Calculated properties

monoclinic GaAl2MoSc2 [C2/m] was studied in LDA, where its formation energy per atom equals -0.49 eV atom⁻¹. Within r2SCAN+D3(BJ), monoclinic Bi3ScSe4Te2 [Cm] is found to have a formation energy per atom of -0.71 eV atom⁻¹. Within r²SCAN, 2H delafossite GaCuO2 is found to have a formation energy per atom of -1.54 eV atom⁻¹. Within r²SCAN, Cs2InCl5 [I4mm] is found to have a formation energy per atom of -1.89 eV atom⁻¹. LaSc3GaN5 [R3m] was studied in PBEsol, where its formation energy per atom equals -1.42 eV atom⁻¹. orthorhombic Ir3Ru3W2 [Amm2] was studied in r²SCAN, where its formation energy per atom equals -0.29 eV atom⁻¹. orthorhombic AcLi2BSe2S2 [Fmm2] was studied in r²SCAN, where its formation energy per atom equals -1.45 eV atom⁻¹. Within r²SCAN, tetragonal GaPt2Y3 [P4/mmm] is found to have a formation energy per atom of -1.09 eV atom⁻¹. Within r²SCAN, Y2LiSi2 [P4/mbm] is found to have a formation energy per atom of -0.72 eV atom⁻¹. rhombohedral Pd3Mg2As [R-3m] was studied in rev-vdW-DF2, where its formation energy per atom equals -0.55 eV atom⁻¹. triclinic AlSb3Nb4O16 [P1] was studied in r2SCAN+D3(BJ) (remark: doubtful: it includes the strain energy of another functional's geometry), where its formation energy per atom equals -2.41 eV atom⁻¹. Within PET-OMat-S (machine-learned potential), triclinic ordered HgSi0.5Ge0.5P0.5As1.5 [P1] is found to have a formation energy per atom of 0.02 eV atom⁻¹. Within PBEsol, tetragonal GaY5 [P4/mmm] is found to have a formation energy per atom of -0.20 eV atom⁻¹. monoclinic ordered Ta0.5Nb0.5Au5 [C2/m] was studied in OFR2, where its formation energy per atom equals 0.04 eV atom⁻¹. Within LDA, Hf3Nb3Pd2 [Immm] (remark: doubtful: it includes the strain energy of another functional's geometry) is found to have a formation energy per atom of -0.22 eV atom⁻¹. Sc3Ru2Ni [Cmmm] was studied in r²SCAN, where its formation energy per atom equals -0.61 eV atom⁻¹. Within r2SCAN+D3(BJ), trigonal MoTaSSe3 [P3m1] is found to have a formation energy per atom of -0.92 eV atom⁻¹. trigonal ReV2 [P-3m1] was studied in RPA@r2SCAN, where its formation energy per atom equals -0.33 eV atom⁻¹. Within r²SCAN, BaMg2Sb2 [I4/mmm] is found to have a formation energy per atom of -0.92 eV atom⁻¹. trigonal ordered Ba0.5Sr0.5CaOS [P3m1] was studied in LDA, where its formation energy per atom equals -2.54 eV atom⁻¹. monoclinic LaBa2SbO6 [C2/m] was studied in MACE-MPA-0 (machine-learned potential), where its formation energy per atom equals -2.78 eV atom⁻¹. Within r²SCAN, orthorhombic Y3SbSe2 [Immm] is found to have a formation energy per atom of -1.83 eV atom⁻¹. CsCa2TaO5 [Immm] was studied in r2SCAN+D3(BJ)-ATM, where its formation energy per atom equals -3.05 eV atom⁻¹. orthorhombic Ge2AlTaO6 [Pmm2] was studied in SevenNet-0 (machine-learned potential), where its formation energy per atom equals -2.10 eV atom⁻¹.